First-principles data

HSE06 with spin-orbit coupling gives Sn4TeS3 (R3) a computed energy gap of 0.75 eV. HSE predicts that rhombohedral Ca4PdSe3 (R-3m) has a computed energy gap of 0.86 eV. HSE predicts that orthorhombic LaMnSi (Pnma) has a computed energy gap of 0.00 eV. r²SCAN predicts that tetragonal HfAu (P4/nmm) has a computed energy gap of 0.00 eV.